Task: estimate the DLPNO-CCSD(T)/CBS//B3LYP-D4 plus ωB97M-V/SMD solvation result for Si-O bond breaking by HF(aq) in SiO2 modeled as a Si(OH)3-OSi(OH)3 cluster (1 extra explicit H2O, etchant concentration 1 mol/L, stepwise via adduct) (remark: this method missed its lab check).
Answer: free energy of the pre-reaction complex with respect to the isolated reactants at 25 °C 20.5 kJ/mol, Gibbs free energy difference ΔG at 25 °C of transition state 1 (Si-F formation accompanied by H transfer) with respect to the sum of the isolated reactants 77.7 kJ/mol, ΔG(INT1, adduct) at 25 °C relative to separated reactants 44.3 kJ/mol, TS2 free energy referenced to the free reactants (H-transfer step, T = 25 °C) 45.1 kJ/mol, Gibbs energy ΔG of the 2nd intermediate (addition complex) relative to the infinitely separated reactants at 25 °C 25.3 kJ/mol and Gibbs free energy change at 25 °C from the separated reactants to the third transition state (2 H transfers) 66.8 kJ/mol

Task: estimate the LC-ωPBE-D3(BJ)/SMD//B3LYP-D4 result for the aqueous cleavage of the Si-O bond of Si(OH)2F-OSiH3 (a cluster model of SiO2) by F⁻ (4 further explicit waters, etchant at 1 mol/L, associative path) (remark: this method missed its lab check).
Answer: free energy of the pre-reaction complex with respect to the isolated reactants at 25 °C 0.8 kJ/mol, ΔG‡(TS1) vs. separated reactants (Si–F formation, 25 °C) 23.4 kJ/mol, ΔG(INT) vs. separated reactants (adduct, 25 °C) 5.4 kJ/mol, Gibbs free energy of TS2 (Si–O bond cleavage) relative to the separated reactants at 25 °C 68.9 kJ/mol and relative free energy of the product complex (PC) at 25 °C, with the sum of the isolated reactants set to zero 29.1 kJ/mol